DFT results

## HfTi2N4(011) slab (Cmcm)
DFT-r2SCAN results
E_surf: 1.95 J m-2

## Cu3TaTe2Se2(010) slab (Cmm2)
HSE06, as a correction to r2SCAN+rVV10 results
ionisation potential at the HSE06 level: 4.78 eV
E_vac − E_C (HSE06): 3.01 eV

## MgPtSi(112) slab (Pnma)
DFT-r2SCAN results
E_surf: 1.16 J m-2

## epsilon-Bi2O3
r2SCANh results
formation energy from the elements: -1.24 eV per atom
experiment: Bi2O3 (P21/c): formation enthalpy = -137.8 kcal/mol, or -1.195 eV/atom

## TbCoC2 (Amm2)
DFT-r2SCAN results
formation energy from the elements: -0.39 eV per atom

## Hf5Hg3(001) slab (I4/mcm)
DFT-r2SCAN results
work function Φ: 3.85 eV

## Hf3Zn3C(111) slab (Fd-3m)
DFT-r2SCAN results
remark: on the Hf side of (111), with the saddle 0.89 eV below the gas
kinetic barrier to dissociative adsorption of H2O gas with the r2SCAN meta-GGA: 0.00 eV

## YNb2Ga4(101) slab (I4/mmm)
RPBE results
RPBE molecular adsorption energy of N2: -0.50 eV